{"compound": "2H-InAs", "method": "GGA-PBE", "lowest ω_opt(Γ) (< 0 if imaginary) [cm⁻¹]": 38.17}